Calculated properties

collision-limit rate theory on CCSD(T)//ωB97X-D3(BJ) predicts that the gas-phase abstraction SiH2I2 + CH3 → SiH2I + CH3I (remark: this method's rates of abstraction were about tenfold off measurements; no saddle was found, and the real rate may be far lower; a second search found a slower path, over a saddle) has a decadic logarithm of an upper limit on the reaction rate constant in cm³ per molecule per second at 100 °C in the high-pressure limit of -18.1, a decadic logarithm of an upper limit on the reaction rate constant in cm³ per molecule per second at 200 °C in the high-pressure limit of -16.1, a decadic logarithm of an upper limit on the reaction rate constant in cm³ per molecule per second at 300 °C in the high-pressure limit of -14.8 and a decadic logarithm of an upper limit on the reaction rate constant in cm³ per molecule per second at 400 °C in the high-pressure limit of -13.9. r²SCAN+rVV10 predicts that a free-standing (100) film of 6 cation layers cut from monoclinic (P21/c) Hf0.5Zr0.5O2 (Hf and Zr in alternate planes, at -1.5% biaxial strain, bare) (remark: not checked against measurements) has a ⟨M–O⟩ bond length of 2-coordinated surface O atoms of 1.97 Å, an average q_Bader of surface O bound to 2 cations of -1.22 e, a ⟨M–O⟩ bond length of 4-coordinated surface O atoms of 2.22 Å and an average q_Bader of surface O bound to 4 cations of -1.38 e. r²SCAN + T-matrix predicts that La on Si's site in 3C-SiC in F-43m (neutral, 1 unpaired electron) (remark: not checked against measurements; leaves out scattering by the defect's spin or reorientation) has a phonon-scattering resonance frequency f_res of 2.4 THz. PBE0-D3(BJ) predicts that the gas-phase reaction Be(NEtMe)2 → Be(NHMe)(NEtMe) + C2H4 (remark: not checked against measurements) has a reaction enthalpy change, ΔH_rxn (298 K) of 96.8 kJ mol⁻¹ and a ΔS_rxn at 298 K and 1 bar of 174 J/(mol K).